the reactant complex of the gas-phase oxidative addition WCp2 + HF → WHCp2F (spin triplet) was studied in ωB97X-D3(BJ), where its entropy at 298 K and 1 bar relative to the separated reactants equals -110.0 J/(mol K), its total Hirshfeld charge on the first reactant's atoms equals 0.11 e and its net spin population on the first reactant's atoms equals 1.97.
Within ωB97X-D3(BJ), the reactant complex for gas-phase abstraction from Ta(CH3O)5 by OH to give Ta(CH3O)4(HCHO) and H2O (multiplicity = 2) is found to have an entropy at 298 K and 1 bar relative to the separated reactants of -150.5 J/(mol K), a Ta-O distance (additional bond between the two reactants) of 1.97 Å, a Ta-O Mayer bond order (additional bond between the two reactants) of 1.04, a total Hirshfeld charge on the first reactant's atoms of 0.21 e and a net spin population on the first reactant's atoms of 1.00.
the reactant complex of the gas-phase abstraction Co(tmeda)Cl2 + O → Co(CH3N(CH2)CH2CH2N(CH3)CH3)Cl2 + OH (quartet; tmeda: tetramethylethylenediamine) was studied in ωB97X-D3(BJ), where its entropy at 298 K and 1 bar relative to the separated reactants equals -153.3 J/(mol K), its Co-O distance (additional bond between the two reactants) equals 1.65 Å, its Co-O Mayer bond order (additional bond between the two reactants) equals 1.43, its total Hirshfeld charge on the first reactant's atoms equals 0.21 e and its net spin population on the first reactant's atoms equals 2.01.
an intermediate of the gas-phase protolysis IrClF5 + HCl → IrCl2F4 + HF (quartet, whose only reacting bonds are the old Ir-F and the new H-F) was studied in ωB97X-D3(BJ), where its entropy at 298 K and 1 bar relative to the separated reactants equals -114.3 J/(mol K), its F-Cl distance (additional bond between the two reactants) equals 2.40 Å, its F-Cl Mayer bond order (additional bond between the two reactants) equals 0.17, its total Hirshfeld charge on the first reactant's atoms equals -0.22 e and its net spin population on the first reactant's atoms equals 2.14.
the reactant complex of the gas-phase protolysis AlH(CH3)2 + CH3CH(CH3)OH → AlH(CH3CH(CH3)O)(CH3) + CH4 (singlet) was studied in ωB97X-D3(BJ), where its entropy at 298 K and 1 bar relative to the separated reactants equals -175.1 J/(mol K) and its total Hirshfeld charge on the first reactant's atoms equals -0.30 e.
Within ωB97X-D3(BJ), the reactant complex of the gas-phase ligand exchange Ti(CH3)2Cp2 + AlCl3 → Ti(CH3)Cp2Cl + Al(CH3)Cl2 (singlet) is found to have an entropy at 298 K and 1 bar relative to the separated reactants of -165.8 J/(mol K), a H-Al distance (additional bond between the two reactants) of 2.12 Å, a H-Al Mayer bond order (additional bond between the two reactants) of 0.13 and a total Hirshfeld charge on the first reactant's atoms of 0.39 e.
Within ωB97X-D3(BJ), the product complex of the gas-phase ligand exchange MoF5 + Al(N(CH3)2)3 → Mo(N(CH3)2)F4 + Al(N(CH3)2)2F (doublet) is found to have an entropy at 298 K and 1 bar relative to the separated reactants of -200.4 J/(mol K), a Mo-N distance (additional bond between the two reactants) of 2.14 Å, a Mo-N Mayer bond order (additional bond between the two reactants) of 0.64, a F-Al distance (additional bond between the two reactants) of 1.77 Å, a F-Al Mayer bond order (additional bond between the two reactants) of 0.67 and a total Hirshfeld charge on the first reactant's atoms of -0.37 e.
Within ωB97X-D3(BJ), the reactant complex of the gas-phase abstraction Pt(MeCp)(CH3)3 + O → Pt(MeCp)(CH2)(CH3)2 + OH (triplet) is found to have an entropy at 298 K and 1 bar relative to the separated reactants of -114.4 J/(mol K), a Pt-O distance (additional bond between the two reactants) of 1.98 Å, a Pt-O Mayer bond order (additional bond between the two reactants) of 0.76, a total Hirshfeld charge on the first reactant's atoms of 0.35 e and a net spin population on the first reactant's atoms of 1.06.
the exit-channel complex of the gas-phase WF6 + GeH3 → WF5 + GeH3F abstraction (multiplicity = 2) was studied in ωB97X-D3(BJ), where its entropy at 298 K and 1 bar relative to the separated reactants equals -115.7 J/(mol K), its total Hirshfeld charge on the first reactant's atoms equals -0.38 e and its net spin population on the first reactant's atoms equals 1.00.
Within ωB97X-D3(BJ), a ligand-transfer intermediate in the gas-phase reaction Rh(CH2CHCH2)(CO)2 + SiCl(CH3)3 → RhCl(CO)2 + Si(CH2CHCH2)(CH3)3 (singlet spin state, its reacting bonds limited to the old rhodium–carbon and the new rhodium–chlorine) is found to have an entropy at 298 K and 1 bar relative to the separated reactants of -184.2 J/(mol K), a Rh-Si distance (additional bond between the two reactants) of 2.39 Å, a Rh-Si Mayer bond order (additional bond between the two reactants) of 0.71 and a total Hirshfeld charge on the first reactant's atoms of 0.32 e.
an intermediate of the gas-phase ligand exchange Mo(N(CH3)2)4 + SiH2I2 → Mo(N(CH3)2)3I + SiH2IN(CH3)2 (2S+1 = 1, both reactant-side and product-side bonds present) was studied in ωB97X-D3(BJ) (ωB97X-V for some structures), where its entropy at 298 K and 1 bar relative to the separated reactants equals -202.7 J/(mol K).
Within ωB97X-D3(BJ), the reactant complex (RC) for the ligand-exchange reaction BBr3 + Al(C2H5)3 → BBr2CH2CH3 + Al(C2H5)2Br in the gas phase (spin singlet) is found to have an entropy at 298 K and 1 bar relative to the separated reactants of -185.2 J/(mol K) and a total Hirshfeld charge on the first reactant's atoms of -0.51 e.
the product complex of the gas-phase ligand exchange Cu(iPr-amd) + SiCl4 → CuCl + SiCl3N(C(CH3)(NCH(CH3)2))(CH(CH3)2) (singlet; iPr-amd: N,N'-diisopropylacetamidinate) was studied in ωB97X-D3(BJ), where its entropy at 298 K and 1 bar relative to the separated reactants equals -175.1 J/(mol K) and its total Hirshfeld charge on the first reactant's atoms equals 0.36 e.
Within ωB97X-D3(BJ), the product adduct in the gas-phase ligand-exchange reaction of Ti(CH3)3F with Al(CH3)3 to give Ti(CH3)4 and Al(CH3)2F (spin singlet) is found to have an entropy at 298 K and 1 bar relative to the separated reactants of -190.1 J/(mol K) and a total Hirshfeld charge on the first reactant's atoms of 0.05 e.
Within ωB97X-D3(BJ), the reactant complex of the gas-phase abstraction Ni(dmap)2 + CH3 → Ni(CH3N(CH3)CHCH(CH3)O)(dmap) + CH4 (doublet; dmap: 1-dimethylamino-2-propoxide) is found to have an entropy at 298 K and 1 bar relative to the separated reactants of -107.8 J/(mol K), a total Hirshfeld charge on the first reactant's atoms of -0.02 e and a net spin population on the first reactant's atoms of 0.05.
Within ωB97X-D3(BJ), the gas-phase adduct of WO2Cl2 with CH3SH preceding protonolysis to WO2(CH3S)Cl and HCl (spin singlet) is found to have an entropy at 298 K and 1 bar relative to the separated reactants of -161.8 J/(mol K) and a total Hirshfeld charge on the first reactant's atoms of -0.33 e.
the reactant complex (RC) for the ligand-exchange reaction WH3(O)Cl + BH3 → WH4(O) + BH2Cl in the gas phase (spin singlet) was studied in ωB97X-D3(BJ) (ωB97X-V for some structures), where its entropy at 298 K and 1 bar relative to the separated reactants equals -148.0 J/(mol K).
Within ωB97X-D3(BJ), the product adduct in the gas-phase ligand-exchange reaction of SiCl2(CH2CH3)2 with Zn(C2H5)2 to give SiCl(CH2CH3)3 and Zn(C2H5)Cl (spin singlet) is found to have an entropy at 298 K and 1 bar relative to the separated reactants of -166.8 J/(mol K), a Cl-Zn distance (additional bond between the two reactants) of 2.70 Å, a Cl-Zn Mayer bond order (additional bond between the two reactants) of 0.20 and a total Hirshfeld charge on the first reactant's atoms of -0.16 e.
the reactant complex of the gas-phase oxidative addition Rh(Me-amd)(CO) + CH3CH2I → Rh(Me-amd)(C2H5)I(CO) (singlet; Me-amd: N,N'-dimethylacetamidinate) was studied in ωB97X-D3(BJ), where its entropy at 298 K and 1 bar relative to the separated reactants equals -177.5 J/(mol K) and its total Hirshfeld charge on the first reactant's atoms equals -0.20 e.
the product complex of the gas-phase abstraction Ru(C6H6)(chd) + F → Ru(cyclo[CH2CHCHCHCHCH])(C6H6) + HF (doublet; chd: 1,3-cyclohexadiene) was studied in ωB97X-D3(BJ), where its entropy at 298 K and 1 bar relative to the separated reactants equals -101.7 J/(mol K), its total Hirshfeld charge on the first reactant's atoms equals 0.23 e and its net spin population on the first reactant's atoms equals 1.00.
Within ωB97X-D3(BJ), a ligand-transfer intermediate in the gas-phase reaction WH(O)2Cl + AlH3 → WH2(O)2 + AlH2Cl (singlet spin state, its reacting bonds limited to the old tungsten–chlorine and the new tungsten–hydrogen) is found to have an entropy at 298 K and 1 bar relative to the separated reactants of -129.9 J/(mol K), a O-Al distance (additional bond between the two reactants) of 1.72 Å, a O-Al Mayer bond order (additional bond between the two reactants) of 1.00 and a total Hirshfeld charge on the first reactant's atoms of -0.25 e.
the gas-phase adduct of Rh(NH2)3F3 with NH3 preceding protonolysis to Rh(NH2)4F2 and HF (multiplicity = 2) was studied in ωB97X-D3(BJ) (remark: spin-contaminated), where its entropy at 298 K and 1 bar relative to the separated reactants equals -134.6 J/(mol K), its H-N distance (additional bond between the two reactants) equals 1.83 Å, its H-N Mayer bond order (additional bond between the two reactants) equals 0.12, its total Hirshfeld charge on the first reactant's atoms equals -0.05 e and its net spin population on the first reactant's atoms equals 1.00.
the reactant complex of the gas-phase abstraction Ru(C6H6)(chd) + O → Ru(cyclo[CH2CHCHCHCHCH])(C6H6) + OH (triplet; chd: 1,3-cyclohexadiene) was studied in ωB97X-D3(BJ) (ωB97X-V for some structures), where its entropy at 298 K and 1 bar relative to the separated reactants equals -92.0 J/(mol K).
Within ωB97X-D3(BJ), an intermediate of the gas-phase ligand exchange Sc(N(CH3)2)3 + BH3 → ScH(N(CH3)2)2 + BH2N(CH3)2 (2S+1 = 1, both reactant-side and product-side bonds present) is found to have an entropy at 298 K and 1 bar relative to the separated reactants of -159.0 J/(mol K), a Sc-B distance (additional bond between the two reactants) of 2.36 Å, a Sc-B Mayer bond order (additional bond between the two reactants) of 0.32, a Sc-H distance (additional bond between the two reactants) of 2.23 Å, a Sc-H Mayer bond order (additional bond between the two reactants) of 0.18 and a total Hirshfeld charge on the first reactant's atoms of 0.23 e.